Simulation summary

r²SCAN predicts that Ag₃V₄S₈ (Cm, monoclinic) has a modulus of rigidity (G) of 29 GPa and an E of 77 GPa. r2SCAN+rVV10 predicts that ZnGaIO₆ (P4₂nm, tetragonal) has a modulus of rigidity (G) of 86 GPa and an E of 225 GPa. r2SCAN+rVV10 predicts that omeiite (OsAs₂) (Pnnm, orthorhombic) has a modulus of rigidity (G) of 136 GPa and an E of 329 GPa. r²SCAN predicts that In₈Ga₃N₁₁ (P2₁, monoclinic) has a modulus of rigidity (G) of 68 GPa and an E of 179 GPa. r2SCAN+rVV10 predicts that HgBe₂Te₃ (Cmc2₁, orthorhombic) has a modulus of rigidity (G) of 29 GPa and an E of 74 GPa. GGA-PBEsol predicts that Y₃O₂ (P6₃/mmc, hexagonal) has a modulus of rigidity (G) of 34 GPa and an E of 89 GPa. GGA-PBEsol gives TiWC₂ (R3m, rhombohedral) a modulus of rigidity (G) of 233 GPa and an E of 567 GPa. r²SCAN predicts that alpha-Zr₅Si₄ has a modulus of rigidity (G) of 89 GPa and an E of 221 GPa. r²SCAN predicts that SrCo₂Al₉ (P6/mmm, hexagonal) has a modulus of rigidity (G) of 68 GPa and an E of 163 GPa. r²SCAN predicts that Nb₈AsS (P4mm, tetragonal) has a modulus of rigidity (G) of 36 GPa and an E of 99 GPa. r2SCAN+rVV10 predicts that Li₂Mg₂₂N₇F₂₅ (Pmm2, orthorhombic) has a modulus of rigidity (G) of 82 GPa and an E of 197 GPa. In the lab, TeO2 (P41212) shows a Young's modulus of 45 GPa. In the lab, TeO2 (tetragonal, P41212) shows a shear modulus of 20.42 GPa (293 K, Hill average from single-crystal constants, ultrasonic pulse). r2SCAN+rVV10 predicts that TeO2 (C2/c) has a modulus of rigidity (G) of 24 GPa and an E of 61 GPa. r²SCAN gives ZrPH (P4/nmm, tetragonal) a modulus of rigidity (G) of 50 GPa and an E of 132 GPa. r2SCAN+rVV10 gives Ca₄HfP₂Se₃ (R3̄m, rhombohedral) a modulus of rigidity (G) of 48 GPa and an E of 116 GPa. r²SCAN predicts that Eu₃Sc₄O₉ (R3, rhombohedral) has a modulus of rigidity (G) of 63 GPa and an E of 165 GPa. r²SCAN gives ScNi₃ (P4₁2₁2, tetragonal) a modulus of rigidity (G) of 71 GPa and an E of 186 GPa.